Computed values

formula, space group, theory, result
BeFeGe2O6, C2/c, r2SCAN+U, mean Bader charge (Be) 1.77 e; mean Bader charge (Fe) 1.50 e; mean Bader charge (Ge) 2.52 e; mean Bader charge (O) -1.38 e
Ba3Ca4Au4, Immm, DFT (r2SCAN), mean Bader charge (Ba) 1.12 e; mean Bader charge (Ca) 1.22 e; mean Bader charge (Au) -2.06 e
Ag5ZnAl6, Cmmm, DFT (r2SCAN), mean Bader charge (Ag) -0.71 e; mean Bader charge (Zn) -0.23 e; mean Bader charge (Al) 0.63 e
C11H16O2, P21, r2SCAN+rVV10, mean Bader charge (C) 0.17 e; mean Bader charge (H) 0.03 e; mean Bader charge (O) -1.20 e